Calculated properties

Calculations on YZnSn2 in P4/nmm with LDA yield an average DOS within approximately ±0.2 eV of the Fermi level of 0.394 states/eV per atom. Calculations on Al8CuAgW2 in P312, No. 149 with MS-B86bl yield a volume of 15.4 Å³ per atom. Calculations on PdTeO3 in P21/m (+1% biaxial strain in the (001) plane, other dimensions held) with rMGGAC yield a calculated Eg^dir of 1.379 eV. Calculations on BaSnTe2 in R-3m with WC yield a conduction-band effective mass of 0.20 mₑ. Calculations on SnSi2Ge3 in Cm (-1% biaxial strain in the (001) plane) with rVV10 yield a volume of 24.8 Å³ per atom. With PBEsol, we obtain for Na2Ca2SeTeF2 in P4mm, No. 99 (remark: doubtful) a reciprocal of the direction-averaged inverse hole effective mass of 0.652 mₑ. With vdW-DF3-opt2, we obtain for Sr2BiSbO6 in R-3 a conduction-band effective mass of 0.49 mₑ. Calculations on AlY in Cmcm, No. 63 with MACE-MPA-0 (machine-learned potential) yield a volume of 24.3 Å³ per atom. Calculations on TaLuS4 in C2/c, No. 15 (+1.5% axial strain in the [001] direction) with optB88-vdW yield a calculated band gap of 0.57 eV. Calculations on TiNb3C2N2 in I4/mmm with PET-MAD-S 1.6 (machine-learned potential) yield a C44 of 100.9 GPa, a νH of 0.274, a longitudinal sound velocity vl (polycrystalline) of 7.832 km/s, a polycrystalline shear wave velocity of 4.369 km/s and an elastic Debye temperature θD of 655.2 K. With optB86b-vdW, we obtain for GaCo2Sc3 in P4/mmm, No. 123 (-2.4% axial strain in the [001] direction) an average DOS within approximately ±0.2 eV of the Fermi level of 0.510 states/eV per atom, a spin polarization near the Fermi level of 26.09 % and a maximum local spin moment of 0.634 Bohr magnetons. With r2SCAN, we obtain for IrHf2 in I4/mmm, No. 139 (remark: doubtful) an EPC constant λ of 0.276. Calculations on NaK3Cs2H4F2 in C2, No. 5 (ε_biax = +1.5% in the (001) plane) with LDA yield a calculated band gap of 2.73 eV. Calculations on PbZn2Te3 in Imm2 with r2SCAN yield a calculated band gap of 1.17 eV. Calculations on Ga2Al3La6Ge in C2, No. 5 with HSE03 yield a volume of 28.7 Å³ per atom. Calculations on SnAlLa2 in Amm2, No. 38 with PBEsol yield an average DOS within approximately ±0.2 eV of the Fermi level of 1.052 states/eV per atom, a Fermi-surface average of vF of 2.290 10⁵ m/s, a Voigt–Reuss–Hill shear modulus of 25.91 GPa, a Hill-averaged Young's modulus of 67.13 GPa, a νH of 0.296 and a longitudinal sound velocity vl (polycrystalline) of 3.885 km/s. With RS-DDH, we obtain for Sn2ZrS6 in R-3, No. 148 a calculated band gap of 1.44 eV. Calculations on MgHgS2 in R3m (at 2 GPa) with HSE06 yield a calculated Eg^dir of 1.732 eV. With PBEsol, we obtain for BeCd2Zn2Se5 in Imm2 a reciprocal of the direction-averaged inverse hole effective mass of 0.231 mₑ, a Voigt–Reuss–Hill shear modulus of 24.16 GPa, a Hill-averaged Young's modulus of 64.10 GPa, a νH of 0.326 and a longitudinal sound velocity vl (polycrystalline) of 4.162 km/s. Calculations on TiZrHfN3 in P63mc, No. 186 with r2SCAN yield a formation energy of -1.82 eV atom⁻¹. Calculations on BiAlZn2O6 in R3, No. 146 (ε_biax = -2% in the (11-20) plane) with r2SCAN yield a lowest q = 0 optical phonon frequency ν_opt (minus sign if imaginary) of 130.9 cm^-1, a one-third of the trace of the high-frequency dielectric tensor of 4.907 and a mean long-wavelength refractive index of 2.215. With r2SCAN, we obtain for Ni2Cu3 in C2/m, No. 12 (constrained to the Mo3Ni2 lattice) (remark: without LO-TO splitting) a highest optical phonon frequency at Γ of 188 cm^-1. Calculations on Ca4As2ClBr in P2/m, No. 10 with SevenNet-l3i5 (machine-learned potential) yield a volume of 27.7 Å³ per atom. Calculations on Ga6P4AsSb in P3m1, No. 156 with PET-OMAD-S (machine-learned potential) (remark: without LO-TO splitting) yield a highest optical phonon frequency at Γ of 360 cm^-1.